HfSeTe (#8), I-on-Te substitution (ITe) (site 4 of 5), 1 in 10 by rev-vdW-DF2 => density of states within about 0.4 eV of the Fermi energy 0.274 states/eV per atom
Ga3AlAs2Sb2 (C2), Pb substituting for Ga (site 2 of 2), 1 in 12 by PET-OMat-S+D3(BJ) (machine-learned potential) => energy of substitution 1.22 eV
(100) K2TlPO4 surface (#44), 11.3 Å film by DFT (LDA) => EA 1.40 eV
Zr4O (#221), neutral Zr vacancy (VZr) (12-fold site), 40-atom cell, O-rich by SCAN+rVV10 (remark: doubtful: it includes the strain energy of another functional's geometry) => E_f 1.43 eV
NiVO4 (C2/m), (001) surface, 12.0 Å film by DFT (r2SCAN) => calculated E_gap 0.00 eV
(10-11) CaZrO3 surface (#148), 9.2 Å film by DFT (LDA) => VBM depth below vacuum 5.52 eV
(001) Cs2PdH2 surface (#58), 8.1 Å film by DFT (LDA) (remark: doubtful: it includes the strain energy of another functional's geometry) => surface energy per unit area 0.23 J/m^2
(11-20) SrGa5 surface (#191), 6.8 Å film by vdW-DF2 (remark: doubtful: it includes the strain energy of another functional's geometry) => surface energy per unit area 0.31 J/m^2
V2Fe3S4 (#8) by MS1 (remark: doubtful) => density of states within about 0.4 eV of the Fermi energy 0.446 states/eV per atom, near-E_F spin polarization -17.04 %, maximum atom-resolved spin moment 2.291 Bohr magnetons
In3Ga3PSb5 (#25) by DFT (PBEsol) => density of states within about 0.4 eV of the Fermi energy 0.061 states/eV per atom
(110) Sr2P2O7 surface (#12), 17.0 Å film by vdW-DF-C09 => EA 0.62 eV
KMnSbI6 (#149) by MACE-MPA-0 (machine-learned potential) => elastic tensor component C44 3.62 GPa, Poisson's ratio (Voigt–Reuss–Hill average) 0.303, polycrystalline P-wave velocity 2.034 km s⁻¹, transverse wave speed c_T in a polycrystalline solid 1.081 km s⁻¹, θ_D from elastic constants 101.0 K
Sc3BiS6 (P21/m) by DFT (PBEsol) => conduction-band effective mass 1.06 m_0
(101) TiNiCu2 surface (#129), 8.8 Å film by EAM (force field) => surface energy per unit area 1.75 J/m^2
Ta4SnC2As (#187) by DFT (r2SCAN) => ΔH_f -0.55 eV per atom
AgGaBr2I2 (#1), neutral Ag-on-I antisite defect (AgI) (site 2 of 2), 30-atom cell by RS-DDH+SOC => calculated largest energy gap near the Fermi level 4.102 eV, calculated HOMO-LUMO gap 4.102 eV
Ti2ZnGa (#123) by DFT (PBEsol) => density of states within about 0.4 eV of the Fermi energy 0.858 states/eV per atom
Pd3CuGa2 (P4/mmm), (110) surface, 8.9 Å film by DFT (r2SCAN) => work function 4.80 eV
SrMg2I6, Cl substituting for I (next to 2 Mg and 1 Sr) in a sheet, 1 in 18 by PET-OMAD-S (machine-learned potential) => energy of substitution -0.88 eV
(110) Rh5CuAl4 surface (#123), 6.3 Å film by DFT (r2SCAN) => work function 4.83 eV
β-Cu3V2O8, Si-on-vanadium substitution (Si(V)), 1 in 4 by hybrid DFT (HSE06) (remark: not the ground state) => calculated HOMO-LUMO gap 1.655 eV, net spin magnetic moment per cell 5 Bohr magnetons, maximum atom-resolved spin moment 0.775 Bohr magnetons
Ge2Mg2Se2STe (Cm) by DFT (LDA) (remark: doubtful: it includes the strain energy of another functional's geometry) => ΔH_f -0.67 eV per atom
YFeIrSi2 (I-4m2), (100) surface, 6.0 Å film by PBEsol+DMFT => long-time d-shell moment in the paramagnet (maximum over sites) 1.703 Bohr magnetons, maximum instantaneous local moment of a d shell 2.213 Bohr magnetons, quasiparticle mass renormalization 2.745
Sr4RuGaO8 (Cmmm) by DFT (LDA) (remark: not the ground state; doubtful: it includes the strain energy of another functional's geometry) => ΔH_f -2.63 eV per atom